Simulation summary

Within HSE06 ΔSCF on r2SCAN geometries, a Zn atom (neighbours O at 1.95, 1.96, 1.98 and 2.09 Å; nearest metal Zn at 2.89 Å; 2.54 Å from the defect) at interstitial H (charge +1; as a hydroxyl; nearest metals Zn at 2.5 Å, In at 2.6 Å, Zn at 2.6 Å, Ga at 2.7 Å and Zn at 2.9 Å) in low-density a-InGaZnO4 model with ρ = 5.53 g·cm⁻³ (remark: not checked against measurements; a learned potential made the glass; the structure isn't a minimum in HSE06; includes a lasting rearrangement of the glass; without the cell's charged background, about 0.2 eV higher per unit of positive charge) is found to have a Zn 2p core-level shift (CLS) from the mean Zn binding energy in the pristine film of 0.53 eV.